rev-vdW-DF2 predicts that Zr2BC [Amm2] has a formation energy per atom of -0.5 eV per atom.
PET-OMat-S (machine-learned potential) predicts that Y3Pt2Ga [P4/mmm] (remark: without LO-TO splitting) has a highest Γ-point phonon frequency of 183 cm^-1.
GGA-PBEsol predicts that NaLuRuH6 [F-43m] (+2.25% shear strain between [110] and [001]) (remark: without LO-TO splitting) has a highest Γ-point phonon frequency of 1866 cm^-1.
r2SCAN0 gives MgCd2Zn2Te5 [R3m] a theoretical direct gap Eg,dir of 2.830 eV.
GGA-PBEsol gives BeMg2ZnS4 [P-42m] an incompressibility of 71 GPa.
GGA-PBEsol gives Au2AgZn [P4mm] a single-crystal elastic constant C44 of 60.86 GPa, an unscreened plasma energy averaged over polarisation directions of 8.217 eV, a ħω_p,ab of 8.279 eV, a Drude plasma energy ħω_p along the c axis of 8.092 eV, an orientationally averaged ρλ figure of merit of 9.072 10⁻¹⁶ Ω m² and a basal-plane ρλ of 8.736 10⁻¹⁶ Ω m².
r²SCAN predicts that La6BiS12 [R-3] has a volume per atom of 28 Å3/atom.
GGA-PBEsol gives Mg4ZnO5 [I4/m] (remark: doubtful) a hole effective mass (harmonic mean over directions) of 2.352 m0.